Calculated properties

Zr3W3Al2C4 in P3m1, Nb substituting for Zr (site 2 of 3), 1 in 12; SOGGA (remark: doubtful: it includes the strain energy of another functional's geometry); energy of substitution 0.27 eV
stannite CZGeSe in I-42m, Hf_Zn, 1 in 4; vdW-DF3-opt2; calculated electronic gap between occupied and empty levels 0.000 eV
ScSbO4 in P21/c; MACE-MPA-0 (machine-learned potential); bulk modulus B 168 GPa
tetragonal yttrium oxide chloride, (100) face, 9.7 Å film; HSE06@PBE; EA 1.33 eV
Ga2V2O7 in C2/m; HSE06 hybrid DFT; total magnetic moment per atom 0.18 μ_B/atom
Ba3GeO5 in P-43m, Na substituting for Ba, 1 in 12; r2SCANh; calculated largest spacing between adjacent energy levels near the Fermi level 3.606 eV; calculated electronic gap between occupied and empty levels 0.000 eV; net magnetic moment of the simulation cell (spin only) 1 μ_B; largest atomic spin magnetic moment 0.268 μ_B
double perovskite La2CoPtO6, (010) face, 11.6 Å film; HSE06 hybrid DFT; total magnetic moment per atom 0.30 μ_B/atom
UNi2Sn in Fm-3m, (110) face, 4.5 Å film; r2SCAN meta-GGA; work function 3.52 eV
Ba2AgIn7 in C222, Sn_In (site 1 of 5), 1 in 21; r2SCAN meta-GGA; energy of substitution 0.15 eV
ScF3 (scandium(III) fluoride) in Pm-3m, Cl_F, 1 in 24; r2SCAN meta-GGA; energy of substitution 2.87 eV
InGaZnO4 in R3m, Be substituting for Zn, 1 in 7; r2SCAN meta-GGA; unit-cell parameter a 3.297 Å; c-axis length 25.48 Å; ⟨d⟩ from the doped site to its 4 NNs 1.724 Å; relative change in volume per atom -1.869 %
Si (elemental silicon) in C2/m, (001) face, 12.5 Å film, hydrogen-capped; DFT-LDA (remark: doubtful: it includes the strain energy of another functional's geometry); surface energy γ relative to the bulk crystal and gas-phase H2 0.092 J m⁻²
Sr2AgB2S6 in C2/m; WC; V/N 20.8 A^3/atom
Au2Ag6Sb, (010) thin film, about 13 Å thick (on the ordered crystal's own axes), with Mg for the outermost Ag; HSE06 hybrid DFT; electronic DOS in a window of about ±0.2 eV centered on the Fermi energy 0.313 states/eV per atom
BiTeSe4 in P2/m; DFT-LDA (remark: without LO-TO splitting); highest optical phonon frequency at Γ 210 cm-1
Hf2Sn in I4/mmm, (001) face, 4.8 Å film; r2SCAN meta-GGA; calculated electronic band gap 0.00 eV
HfZrMo in I4mm, (100) face, 5.0 Å film; HSE06 hybrid DFT; work function 3.36 eV
Sc4InGa3N8 in P3m1, neutral V_N (site 7 of 8), 48-atom cell; r2SCAN meta-GGA (remark: doubtful: the moment doesn't fit the electron count, so bands are partly filled on this k-mesh); net magnetic moment of the simulation cell (spin only) 0.875 μ_B; largest atomic spin magnetic moment 0.062 μ_B
TiFe2Al5 in I4/mmm, (100) face, 9.8 Å film; r2SCAN+rVV10; work function 4.47 eV
HfTiP in P31m, neutral V_P (next to 3 Hf and 6 Ti), 27-atom cell; r2SCAN meta-GGA; electronic DOS in a window of about ±0.4 eV centered on the Fermi energy 0.532 states/eV per atom
BaCa2Au2 in I4/mmm, (100) surface, 9.6 Å film; HSE06 hybrid DFT (remark: doubtful); electronic DOS in a window of about ±0.2 eV centered on the Fermi energy 0.565 states/eV per atom
Sr4Pd8In3Ga in Fmm2; r2SCAN meta-GGA; theoretical density 7.161 g/cm^3; mean NN distance 2.755 Å; unit-cell parameter a 9.052 Å; lattice constant b 14.15 Å; c-axis length 11.71 Å; In–neighbour distance averaged over the 6 closest atoms 2.720 Å
ScV2AlO6 in R3, neutral V vacancy (site 2 of 2), 40-atom cell; HSE06 hybrid DFT; electronic DOS in a window of about ±0.4 eV centered on the Fermi energy 0.000 states/eV per atom; net magnetic moment of the simulation cell (spin only) 11 μ_B; largest atomic spin magnetic moment 1.663 μ_B
AuAg in Imma; MS-B86bl; electronic DOS in a window of about ±0.4 eV centered on the Fermi energy 0.272 states/eV per atom